polar orthorhombic Hf0.5Zr0.5O2 (space group Pca2₁), (001) thin film, in-plane biaxial strain +1%, one Hf16Zr16O64 quasirandom supercell, homogeneous ferroelectric switching along the Pbcm path in which O²⁻ penetrates the cation planes
functional: r²SCAN
remark: the same calculation in r2SCAN+rVV10 missed its lab check; real films switch at far lower fields
forward-switching intrinsic Ec, from the steepest gradient of the energy–polarization path: 16.5 MV/cm
ideal coercive field from the steepest point of the switching energy profile, backward: 16.5 MV/cm

polar orthorhombic HfO2 (space group 29) with cation-site Ba at 3.12% and compensating O vacancies on 1.56% of the O sublattice, (001) thin film, in-plane biaxial strain -2%, one Hf31BaO63 quasirandom supercell, homogeneous ferroelectric switching along the Pbcm path in which O²⁻ penetrates the cation planes
functional: r²SCAN
remark: the same calculation in r2SCAN+rVV10 missed its lab check; real films switch at far lower fields
forward-switching intrinsic Ec, from the steepest gradient of the energy–polarization path: 22.3 MV/cm
ideal coercive field from the steepest point of the switching energy profile, backward: 20.8 MV/cm

Ga-doped wurtzite Zn0.67Mg0.33O with Ga on 12.5% of cation sites and charge-compensating vacancies on 6.25% of cation sites, stress-free, single Zn23Mg16Ga6O48 special quasirandom structure, collective polarization reversal through the hexagonal-BN-like intermediate
functional: LDA
remark: the same calculation in r2SCAN+rVV10 missed its lab check; real films switch at far lower fields
forward-switching intrinsic Ec, from the steepest gradient of the energy–polarization path: 6.7 MV/cm
ideal coercive field from the steepest point of the switching energy profile, backward: 4.8 MV/cm

Al0.83Sc0.17N (wurtzite), Ga content 33.3% of cation sites, stress-free, single Al24Ga16Sc8N48 special quasirandom structure, collective polarization reversal through the hexagonal-BN-like intermediate
functional: LDA
remark: the same calculation in r2SCAN+rVV10 missed its lab check; real films switch at far lower fields
forward-switching intrinsic Ec, from the steepest gradient of the energy–polarization path: 25.0 MV/cm
ideal coercive field from the steepest point of the switching energy profile, backward: 24.9 MV/cm

polar orthorhombic (Pca21) ZrO2 with Ce on 25% of the cation sites, fully relaxed, one Zr24Ce8O64 SQS, uniform switching through the tetragonal P4_2/nmc structure
functional: PBEsol
remark: the same calculation in r2SCAN+rVV10 missed its lab check; the polar phase is strongly distorted; real films switch at far lower fields
forward-switching intrinsic Ec, from the steepest gradient of the energy–polarization path: 4.6 MV/cm
ideal coercive field from the steepest point of the switching energy profile, backward: 5.5 MV/cm

polar orthorhombic ZrO2 (space group 29) with cation-site Mg at 3.12% and compensating O vacancies on 1.56% of the O sublattice, (111) film, +1% biaxial strain, Zr31MgO63 SQS cell, homogeneous polarization switching with polar and spacer layers interchanged
functional: r²SCAN+rVV10
remark: this method missed its lab check; real films switch at far lower fields
forward-switching intrinsic Ec, from the steepest gradient of the energy–polarization path: 8.3 MV/cm
ideal coercive field from the steepest point of the switching energy profile, backward: 6.9 MV/cm

polar orthorhombic (Pca21) ZrO2 with Sn on 3.12% of the cation sites, fully relaxed, one Zr31SnO64 SQS, uniform switching through the tetragonal P4_2/nmc structure
functional: r²SCAN
remark: the same calculation in r2SCAN+rVV10 missed its lab check; real films switch at far lower fields
forward-switching intrinsic Ec, from the steepest gradient of the energy–polarization path: 10.8 MV/cm
ideal coercive field from the steepest point of the switching energy profile, backward: 9.7 MV/cm

polar orthorhombic HfO2 (space group 29) with cation-site Ca at 3.12% and compensating O vacancies on 1.56% of the O sublattice, (001) film, 0% biaxial strain, Hf31CaO63 SQS cell, homogeneous polarization switching with polar and spacer layers interchanged
functional: PBEsol
remark: the same calculation in r2SCAN+rVV10 missed its lab check; real films switch at far lower fields
forward-switching intrinsic Ec, from the steepest gradient of the energy–polarization path: 25.2 MV/cm
ideal coercive field from the steepest point of the switching energy profile, backward: 17.4 MV/cm